At the a search for hops corrected in HSE06 (with a learned potential, which alone relaxed some or all structures) level, HfO2 [Pca21] shows a migration barrier for interstitial Cu along the easiest path, by HSE06 of 1.19 eV.

At the HSE06 level, trigonal KBa2PCl2 [#164] shows a calculated band gap of 2.11 eV.

At the r²SCAN level, tetragonal CsIr4Ge3 [#123] shows a formation energy of -0.18 eV per atom.

At the r²SCAN level, hexagonal Co2HfGe [#194] shows a formation energy of -0.38 eV per atom.

At the r²SCAN level, Cs2NdYTe4 [P2/m] shows a shear modulus of 17 GPa and a Young's modulus of 42 GPa.

According to r²SCAN, rhombohedral calcium metatantalate [#146] has a density of 7.00 g/cm³ and a cohesive energy of 7.11 eV/atom.

At the r²SCAN+rVV10 level, a (11-20)-oriented hexagonal ArXe35 surface [#187] shows a surface energy of 0.07 J/m².

At the r²SCAN level, orthorhombic HfTiZn3Ga2Ge [#47] shows a density of 8.50 g/cm³, an energy above competing phases of 39 meV/atom, a cohesive energy of 3.49 eV/atom and a states at Fermi level of 0.29 per eV per atom.